DFT results

## α-cristobalite SiO2(101) surface with 4.9 Cl atoms per nm², surface Si atom (bonded to 3 O, and to O of the adsorbate; 2.4 Å below the adsorbate-free surface's top heavy atom) beside reacted atomic O (turned into ClO (with Cl from the slab, on Si)), surface coverage 0.61 nm⁻²
r²SCAN ΔSCF on r²SCAN+rVV10 geometries results
remark: its lab check passed, but had no case like this; other products may be lower
binding energy E_b of the silicon 2p3/2 level with respect to the vacuum level of the surface without adsorbates (calibrated to one measured line): 109.09 eV
silicon 2p3/2 core-electron binding energy shift (ΔCEBE) from the same level in the substrate: 0.06 eV
Si 2p3/2 XPS shift due to initial-state effects, measured from the substrate's own peak: 0.00 eV
relaxation contribution to the Si 2p3/2 chemical shift with respect to the substrate peak: 0.06 eV

## O⁻ + WO(NH2) dissociation channel of isolated WO2(NH2)⁻
ωB97M-V//ωB97X-D3(BJ) results
remark: not checked against measurements
energy of dissociation at 0 K: 7.81 eV

## m-ZrO2 (111) slab in vacuum (P21/c, 3 cation layers), 4 O removed per 49 Å² of each surface, with 2 F added in place of each
r²SCAN on r²SCAN+rVV10 geometries results
remark: not checked against measurements
E_surf (mean of both faces, relative to the crystal and free HF and H2O at 0 K): -0.94 J/m^2
relative energy (references: monoclinic P21/c bulk, free HF and free H2O, 0 K): -484.6 meV per cation
ΔE_rxn per O exchanged for 2 F (clean-slab reference, HF consumed, H2O formed, negative if favored): -1.747 eV
abs(E_vac(top face) − E_vac(bottom face)): 0.00 eV

## F transfer from Al(CH3CH(CH2)CH3)3F* to the Al/Ir-terminated IrAl(110) surface to give Al(CH3CH(CH2)CH3)3* and F*
optB88-vdW//rev-vdW-DF2 results
remark: this method puts whole depositions too far uphill; a bond is so stretched that an adsorbate may be little more than its pieces
surface reaction energy ΔE, each adsorbate in its own cell: 0.72 eV

## fluorinated α-phase Al2O3(0001) with 15.3 F per square nanometre, reaction Al* + 3 F* + CO(g) → Al vacancy + AlF3(CO)(g) at a top Al atom (originally bonded to 3 O and 3 F), 1.37 nm² surface cell
RPBE//r²SCAN+rVV10 results
remark: not checked against measurements
overall energy of reaction per atom etched: 1.94 eV

## TiN (Fm-3m), A step (close-packed, with a square microfacet) on the N-ended (111) surface, unreconstructed, one layer high, from the vicinal (335) surface with terraces 9.5 Å wide, second lowest-energy edge termination in PBEsol at midway chemical potentials, whose least coordinated atom is Ti with 3 neighbours, with 1.3 fewer N atoms per period than the crystal and its terraces would have
DFT-PBEsol results
reduction in step energy per period due to relaxation: -2085 meV
total coordination deficit per step period relative to the terraces (r_cut = 2.53 Å): 0.0
translational period parallel to the ledge: 2.98 Å
step height h: 2.43 Å

## Si-doped polar orthorhombic (Pca2_1) HfO2 with Si on 6.25% of the cation sites and uncompensated vacancies on 3.12% of the O sites, zero external stress, one Hf30Si2O62 SQS supercell, one domain, index 1 for the long axis and 3 for the polar axis, pointing along P relative to fluorite
hybrid DFT (HSE06) results
remark: not checked against measurements
second-order elastic constant C11: 333 GPa
second-order elastic constant C22: 394 GPa
second-order elastic constant C33: 380 GPa
second-order elastic constant C23: 134 GPa
second-order elastic constant C13: 93 GPa
second-order elastic constant C12: 135 GPa

## amorphous Si3N4 surface with 4.3 NH2 nm⁻² and 4.3 NH nm⁻², reaction [C8H17O3P]H* + RuO4 → [C8H17O3P]ORuO2(OH)* at a full inhibitor layer of octylphosphonic acid (bound by OctPO3H2 + NH2* → PC8H18O3* + NH3; 4.3 per nm²), 1.16 nm² periodic slab, gas held at 10 Pa
transition-state theory on optB88-vdW//r²SCAN+rVV10 results
remark: not checked against measurements; its edge-sharing tetrahedra may be unusually reactive; one patch of a glass that a learned potential made; the slab has a lower form; with estimated vibrations
log10 of net reaction events per site per second at 150 °C, disregarding competing reactions: -5.3
log10 of net reaction events per site per second at 250 °C, disregarding competing reactions: -4.1
log10 of net reaction events per site per second at 350 °C, disregarding competing reactions: -3.3